Computed values

monoclinic Ti2TaNbCu8 (space group C2/m, monoclinic), +2% biaxial strain in the (010) plane, other dimensions held / PET-OMAD-S (machine-learned potential) (remark: without LO-TO splitting) / highest zone-center phonon frequency 295 cm-1